{"compound": "amorphous InGaZnO_x (In/Ga/Zn molar ratio 1/1/2)", "system": "Zn atom (bonded to 4 O; 3.34 Å from the defect) at an O vacancy (charge +2; the missing O was bonded to 1 In and 3 Zn; nearest metals Zn at 2.0 Å, Zn at 2.0 Å, Zn at 2.3 Å, In at 2.4 Å and In at 3.3 Å)", "method": "HSE06 on r2SCAN geometries", "remark": "such values missed their lab check; a learned potential made the glass; includes a lasting rearrangement of the glass", "⁶⁷Zn quadrupolar coupling constant C_Q [MHz]": 21.6}
{"compound": "amorphous InGaZnO_x (In/Ga/Zn molar ratio 2/1/1)", "system": "Zn atom (bonded to 4 O; to 5 O without the defect; 3.49 Å from the defect) at interstitial H (charge -1; as H on metal; nearest metals Zn at 1.6 Å, In at 2.1 Å, Ga at 2.7 Å, Zn at 2.8 Å and In at 3.2 Å)", "method": "HSE06 on r2SCAN geometries", "remark": "such values missed their lab check; a learned potential made the glass; usually not the lowest form at this charge", "⁶⁷Zn quadrupolar coupling constant C_Q [MHz]": -19.8}
{"compound": "amorphous In-Ga-Zn oxide (In:Ga:Zn = 4:2:3)", "system": "Zn atom (bonded to 6 O; to 5 O without the defect; 3.64 Å from the defect) at an O vacancy (charge +2; the missing O was bonded to 2 In, 1 Ga and 1 Zn; nearest metals Ga at 2.0 Å, In at 2.1 Å, In at 2.5 Å, Zn at 2.6 Å and Zn at 3.2 Å)", "method": "DFT (r2SCAN)", "remark": "such values missed their lab check; a learned potential made the glass; the sign means little, as η is near 1", "⁶⁷Zn quadrupolar coupling constant C_Q [MHz]": -10.6, "quadrupolar asymmetry": 0.94}
{"compound": "amorphous InZnO_x (In/Zn = 1/5)", "system": "Zn atom (bonded to 4 O at 1.92 to 2.07 Å), quenched structure 2, no defects", "method": "r2SCAN with semicore states", "remark": "such values missed their lab check; a learned potential made the glass", "⁶⁷Zn quadrupolar coupling constant C_Q [MHz]": 31.5}
{"compound": "low-density non-crystalline InGaZnO4 (mass density 4.75 g/cm³)", "system": "Zn atom (with a share of the trapped electrons; neighbours O at 1.91 Å; nearest metal Zn at 2.35 Å; 4.54 Å from the defect) at an O vacancy holding one H (charge -1; as H on metal; the missing O was bonded to 1 In, 2 Ga and 1 Zn; nearest metals Ga at 1.9 Å, Ga at 2.2 Å, In at 2.3 Å, Ga at 2.9 Å and Zn at 3.0 Å)", "method": "LAK on r2SCAN geometries", "remark": "such values missed their lab check; a learned potential made the glass; metals trap two of the electrons, and in HSE06 such forms are almost never as stable as charge +1", "⁶⁷Zn quadrupolar coupling constant C_Q [MHz]": -47.6, "quadrupolar asymmetry": 0.10}
{"compound": "amorphous InGaZnO_x (In/Ga/Zn molar ratio 1/3/2)", "system": "Zn atom (bonded to 3 O; to 4 O without the defect; 1.80 Å from the defect) at an O vacancy (charge 0; the missing O was bonded to 2 Ga and 1 Zn; nearest metals Ga at 1.6 Å, Ga at 1.7 Å, Zn at 1.8 Å, Ga at 3.7 Å and Zn at 3.9 Å)", "method": "HSE06 on r2SCAN geometries", "remark": "such values missed their lab check; a learned potential made the glass", "⁶⁷Zn quadrupolar coupling constant C_Q [MHz]": 9.5}
{"compound": "amorphous GaZnO_x (Ga/Zn = 1/5)", "system": "Zn atom (bonded to 4 O at 1.86 to 2.06 Å), quenched structure 2, no defects", "method": "DFT (r2SCAN)", "remark": "such values missed their lab check; a learned potential made the glass", "⁶⁷Zn quadrupolar coupling constant C_Q [MHz]": 26.9, "quadrupolar asymmetry": 0.39}
{"compound": "amorphous InGaZnO_x (In/Ga/Zn molar ratio 3/1/2)", "system": "Zn atom (bonded to 4 O at 1.87 to 2.01 Å), quenched structure 5, no defects", "method": "LAK on r2SCAN geometries", "remark": "such values missed their lab check; a learned potential made the glass", "⁶⁷Zn quadrupolar coupling constant C_Q [MHz]": -14.1}
{"compound": "amorphous GaZnO_x (Ga/Zn = 1/2)", "system": "Zn atom (bonded to 4 O at 1.87 to 2.09 Å), quenched structure 1, no defects", "method": "DFT (r2SCAN)", "remark": "such values missed their lab check; a learned potential made the glass", "⁶⁷Zn quadrupolar coupling constant C_Q [MHz]": -24.7, "quadrupolar asymmetry": 0.57}
{"compound": "amorphous InGaZnO_x (In/Ga/Zn molar ratio 2/1/2)", "system": "Zn atom (bonded to 4 O at 1.91 to 2.06 Å), quenched structure 3, no defects", "method": "DFT (r2SCAN)", "remark": "such values missed their lab check; a learned potential made the glass", "⁶⁷Zn quadrupolar coupling constant C_Q [MHz]": 19.7, "quadrupolar asymmetry": 0.56}
{"compound": "amorphous InZnO_x (In/Zn = 2/1)", "system": "Zn atom (bonded to 4 O at 1.95 to 2.01 Å), quenched structure 1, no defects", "method": "DFT (r2SCAN)", "remark": "such values missed their lab check; a learned potential made the glass", "⁶⁷Zn quadrupolar coupling constant C_Q [MHz]": 14.0, "quadrupolar asymmetry": 0.74}
{"compound": "amorphous InGaZnO_x (In/Ga/Zn molar ratio 5/1/6)", "system": "Zn atom (neighbours O at 1.95, 1.99, 2.01 and 2.06 Å; H at 1.86 Å; nearest metal Zn at 2.85 Å; 1.86 Å from the defect) at interstitial H (charge -1; as H on metal; nearest metals Zn at 1.9 Å, In at 2.0 Å, In at 2.2 Å, Zn at 3.2 Å and Ga at 3.3 Å)", "method": "HSE06 on r2SCAN geometries", "remark": "such values missed their lab check; a learned potential made the glass; usually not the lowest form at this charge", "⁶⁷Zn quadrupolar coupling constant C_Q [MHz]": -14.6, "quadrupolar asymmetry": 0.51}